crystal & space group & case & method & result \\
\hline
monoclinic Ge6SiSn3 & Cm & Pb-for-Sn substitution (site 1 of 3), substituted fraction x = 1/9 & r2SCAN & electronic density of states near the Fermi level (within about 0.4 eV) 0.037 states/eV per atom \\
orthorhombic Co5Mn6Pt & Immm & neutral Mn vacancy (next to 7 Co, 6 Mn and 1 Pt), 24 atoms per supercell & PBEsol & electronic density of states near the Fermi level (within about 0.4 eV) 0.923 states/eV per atom; near-EF spin polarization 58.88 %; net spin magnetic moment per cell 43.72 μB; largest local spin magnetic moment μ_spin 2.889 μB \\